Computed values

TiMoS2Te2 (space group P-6m2), phosphorus substitutional on sulfur (PS), 1 in 8
functional: LDA
remark: doubtful: it includes the strain energy of another functional's geometry
substitution energy: 1.2 eV

Cu2HgSiSe4 (space group I-4), gallium substitutional on silicon (GaSi), 1 in 4
functional: SevenNet-l3i5 (machine-learned potential)
substitution energy: -0.5 eV

zinc-blende BP, mercury substitutional on boron (HgB), 1 in 27
functional: MACE-MPA-0 (machine-learned potential)
substitution energy: 3.9 eV

Nb6BiSb (space group Pm-3), tin substitutional on antimony (SnSb), 1 in 4
functional: PBE
remark: doubtful: it includes the strain energy of another functional's geometry
substitution energy: 0.4 eV

In3As2Sb (space group I-4m2), Sn substituting for Sb, 1 in 5
functional: r²SCAN+D3(BJ)
remark: doubtful: it includes the strain energy of another functional's geometry
substitution energy: 1.1 eV

BaCu2PAs (space group I4mm), tin substitutional on arsenic (SnAs), 1 in 5
functional: SevenNet-l3i5 (machine-learned potential)
substitution energy: 0.6 eV

GaAl7 (space group Cmmm), Sn substituting for Ga, 1 in 4
functional: revPBE+D3(BJ)
remark: doubtful: it includes the strain energy of another functional's geometry
substitution energy: 0.7 eV

ReNCl4 (space group I4), technetium substitutional on rhenium (TcRe), 1 in 4
functional: r²SCAN+rVV10
remark: doubtful: it includes the strain energy of another functional's geometry
substitution energy: 0.4 eV

C15 NbCr2, molybdenum substitutional on chromium (MoCr), 1 in 16
functional: r²SCAN+rVV10
substitution energy: 0.1 eV

Zn2SSe (space group R3m), Cl substituting for S (site 2 of 2), 1 in 8
functional: AM05
remark: doubtful: it includes the strain energy of another functional's geometry
substitution energy: 1.7 eV

Zn6S5Se (space group Cm), antimony substitutional on sulfur (SbS) (site 1 of 5), 1 in 10
functional: LDA
remark: doubtful: it includes the strain energy of another functional's geometry
substitution energy: 3.3 eV

AuLi3 (space group Fm-3m), platinum substitutional on gold (PtAu), 1 in 8
functional: PW91
substitution energy: -0.1 eV

vacancy-ordered double perovskite K2PtBr6 (space group Fm-3m), Te substituting for Br, 1 in 24
functional: revTPSS
remark: doubtful: it includes the strain energy of another functional's geometry
substitution energy: 1.9 eV

ordered Sc0.25In0.5Al0.25N (space group P-42m), silicon substitutional on aluminum (SiAl), 1 in 4
functional: PET-OMat-S+D3(BJ) (machine-learned potential)
substitution energy: 0.1 eV

FeCr2S4 (space group I4_1/amd), titanium substitutional on chromium (TiCr), 1 in 8
functional: PET-OMat-S (machine-learned potential)
substitution energy: -1.6 eV

CdZnSSe (space group P3m1), Cl substituting for S, 1 in 9
functional: PBEsol
substitution energy: 0.8 eV

HfO2 (space group Pbca), phosphorus substitutional on oxygen (PO) (4-fold site), 1 in 32
functional: SevenNet-l3i5 (machine-learned potential)
substitution energy: 7.8 eV

ordered Sn0.25Si0.25Ge0.5 (space group Pm), indium substitutional on silicon (InSi) (site 1 of 3), 1 in 6
functional: revTPSS
remark: doubtful: it includes the strain energy of another functional's geometry
substitution energy: 0.4 eV

C15 CaAl2 (space group Fd-3m), Ga substituting for Al, 1 in 16
functional: PBE
substitution energy: -0.2 eV

Co3NiSi8 (space group Pmmm), germanium substitutional on silicon (GeSi) (next to 4 Co), 1 in 16
functional: LDA
remark: doubtful: it includes the strain energy of another functional's geometry
substitution energy: 0.8 eV

ZrNbO4 (space group P-4m2), hafnium substitutional on zirconium (HfZr), 1 in 4
functional: PET-OMat-S (machine-learned potential)
substitution energy: -0.3 eV

Sn6C5Ge (space group P3m1), As substituting for C (site 5 of 5), 1 in 15
functional: LDA
remark: doubtful: it includes the strain energy of another functional's geometry
substitution energy: -0.1 eV

HgMg4ZnS4Se2 (space group Cm), iodine substitutional on sulfur (IS) (site 1 of 4), 1 in 8
functional: LDA
remark: doubtful: it includes the strain energy of another functional's geometry
substitution energy: 1.9 eV

Hf2Mo2CN (space group Cmmm), boron substitutional on nitrogen (BN), 1 in 4
functional: LDA
remark: doubtful: it includes the strain energy of another functional's geometry
substitution energy: 3.4 eV

TiSiO4 (space group C2), Zr substituting for Ti, 1 in 6
functional: PBEsol
substitution energy: -0.4 eV

Ga3PAsSb (space group P3m1), tellurium substitutional on antimony (TeSb), 1 in 4
functional: PBEsol
remark: doubtful
substitution energy: 0.0 eV

Hf5ZrN6 (space group P2/m), chlorine substitutional on nitrogen (ClN) (site 2 of 4), 1 in 12
functional: MACE-MPA-0 (machine-learned potential)
substitution energy: 4.6 eV

Ni4AuCuSn2 (space group R-3m), iron substitutional on nickel (FeNi) (next to 3 Au, 1 Cu, 6 Ni and 4 Sn), 1 in 16
functional: PBEsol
substitution energy: 0.7 eV

ordered W0.125Mo0.875N (space group Pmm2), tin substitutional on molybdenum (SnMo) (site 3 of 5), 1 in 14
functional: r2SCAN
substitution energy: 3.8 eV

Cd5HgS6 (space group P3m1), antimony substitutional on sulfur (SbS) (site 1 of 6), 1 in 18
functional: PBEsol
substitution energy: 2.6 eV

tetragonal WO3 (space group P4/nmm), niobium substitutional on tungsten (NbW), under -1% of biaxial strain in the (001) plane, 1 in 8
functional: PBE
remark: doubtful: it includes the strain energy of another functional's geometry
substitution energy: 0.1 eV

Hf3ZrTi2N6 (space group P-1), niobium substitutional on titanium (NbTi), 1 in 4
functional: PET-OMat-S (machine-learned potential)
substitution energy: 1.4 eV